{"formula": "orthorhombic hafnium oxide", "sg": "Pca21", "case": "Y dopant on a Hf site, charge +1, spin 1, about C1 symmetry", "xc": "HSE", "remark": "a lower, rearranged state exists; the defect's images may have set the spin's place; the electron may be partly the host's own", "net unpaired spin on all hafnium atoms combined [electrons]": -0.08, "net unpaired spin on all oxygen atoms combined [electrons]": 2.07, "net unpaired spin on all yttrium atoms combined [electrons]": 0.00}